Calculated properties

Ti4CoCu3 (100) surface (space group I4mm, no. 107), 10.7 Å film by optPBE-vdW (remark: doubtful: it includes the strain energy of another functional's geometry) => surface energy 1.82 J/m²
NbSe2I2, sheet by HSE12 => electron affinity (EA) 3.70 eV
VSn3SSe7 (space group Cm), sheet, 2 layers by r²SCAN+D3(BJ) => calculated Eg 0.00 eV
HfTiN2O (space group I4mm), Zr substituting for Ti, 1 in 5 by DFT-r2SCAN => substitution energy -0.54 eV
SnGe (0001) surface (space group P63/mmc, no. 194), 21.2 Å film, hydrogen-capped by DFT-r2SCAN => electron affinity (EA) 4.43 eV
HfSn2PtS8 (space group P3m1, no. 156), Br substituting for S (Br_S) (site 6 of 8), 1 in 24 by DFT-HSE06 (remark: doubtful) => calculated largest spacing between adjacent energy levels near the Fermi level 1.154 eV, total magnetic moment per cell 0.500 μ_B, maximum local spin moment 0.057 μ_B
LaV2Si2C (space group P4/mmm, no. 123), neutral vacant C site (Va_C), 24-atom cell, from the pure elements by DFT-r2SCAN => defect formation energy 1.14 eV
Sr3In2As4 (space group C2/m, no. 12) by DFT-r2SCAN => V/N 30.4 Å3/atom
Au14ZnIn (space group P4/mmm, no. 123) by mBEEF => N(E) within ~0.4 eV of EF 0.309 states/eV per atom
Hg2SnSiAs4 (space group I-4, no. 82), Li substituting for Hg (Li_Hg) (site 2 of 2), 1 in 8 by r²SCAN+rVV10 => substitution energy -0.82 eV
PdZrSb2, (100) slab, about 8 Å thick (on the ordered crystal's own axes) by rVV10 => N(E) within ~0.2 eV of EF 0.709 states/eV per atom
Hf2AgS4 (space group Fd-3m, no. 227) by PET-MAD-S 1.6 (machine-learned potential) => bulk modulus 88 GPa